magnesium lanthanum aluminum sulfide MgLa₃AlS₇ (space group P6₃, #173) by PBEsol+D3(BJ) (remark: doubtful: it includes the strain energy of another functional's geometry) → formation energy -2.01 eV/atom